DFT results

crystal	space group	case	experiment	theory	remark	result
Ti2ReMoS8	P3m1	+4.5% shear strain between [11-20] and [1-100]	-	PBE+D3(BJ)	-	net spin moment 0.02 Bohr magnetons per atom
Ag1 O4 P1 Rb2	No. 11	-	-	vdW-DF	doubtful	hole effective mass mh* harmonically averaged over directions 2.274 m_e
In2 N7 Sc5	No. 166	biaxially strained by +2.25% in the (0001) plane	-	PBE	-	strain component in the direction normal to (0001) -1.070 %
Al1 Hf4 N3	No. 194	-	-	LAK	doubtful: it includes the strain energy of another functional's geometry	enthalpy of formation -1.47 eV/atom
Mo1 Nb1 Ru4 Ti2	No. 47	biaxially strained by -2.4% in the (100) plane	-	PBE	-	lattice parameter a 3.113 Å; unit-cell edge length b 5.923 Å; c-axis length 6.347 Å; volumetric mass density 9.772 g/cm³; mean nearest-neighbor separation 2.641 Å; d_min(Nb–first shell) 2.735 Å
boron antimonide	-	isolated sheet	-	PBEsol+D3(BJ)	-	valence band maximum below the vacuum level 4.54 eV
Al2 Co1 Pt1	No. 156	-	-	MACE-MPA-0 (machine-learned potential)	without LO-TO splitting	maximum zone-center phonon frequency (no LO-TO splitting) 349 cm^-1
cubic perovskite LAO	-	uniaxial strain ∥ [001]: +3%	unstrained LaAlO3 (perovskite): band gap 5.6 eV (d-state bandgap)	HSE06@PBE	-	computed energy band gap 4.63 eV